Computed values

According to r²SCAN, InAlP2 (P-4m2) with Ge on 6.25% of the P sites (1.4×10²¹ cm⁻³) (ordered alloy, periodic array of neutral dopants, at the undoped r2SCAN lattice, no spin-orbit coupling) (remark: the same calculation in HSE06 missed its lab check) has a computed ΔEg on doping (host-like band edges) of -0.266 eV.

According to LAK on r2SCAN geometries, an O atom (bonded to 1 In and 3 Zn; 3.08 Å from the defect) at an O vacancy (charge +2; the missing O was bonded to 4 Zn; nearest metals Zn at 2.0 Å, Zn at 2.4 Å, Zn at 2.8 Å, Zn at 2.8 Å and Zn at 3.1 Å) in amorphous In-Zn oxide (In:Zn = 1:2) (remark: such values missed their lab check; a learned potential made the glass; includes a lasting rearrangement of the glass) has a C_Q(¹⁷O) of -2.24 MHz.

At the r2SCAN on r2SCAN+rVV10 geometries level, a C atom (in C3MnO3; bonded to O and Mn; one of 3 alike) of the adsorbed product of the step O-H* + Mn(MeCp)(CO)3 → O-Mn(CO)3* + MeCpH on α-cristobalite SiO2(101) with 4.9 single silanols per nm² (coverage 0.61 per nm²) (remark: the product may have lower forms; less sure, as electrons probably drifted into a level that the hole pulls down) shows a Bader atomic charge q(C) in the core-hole final state, hole charge counted of 0.36 e and a screening electrons gained by the adsorbate with the core hole (Bader count, which overstates charge transfer) of 0.24.

According to TASK on r2SCAN geometries, AlSb (F-43m) with Be on 6.25% of the Al sites (1.1×10²¹ cm⁻³) (periodic array of neutral dopants, at the undoped r2SCAN+rVV10 lattice, no spin-orbit coupling) (remark: not checked against measurements) has a Fermi velocity relative to that of the undoped band, corrected for supercell zone folding of 1.01, a spectral weight of the unfolded band at the Fermi surface of 95 %, a site-projected band weight on Be (Fermi surface) of 1.5 % and a pre-doping band weight on the replaced atom at EF of 0.8 %.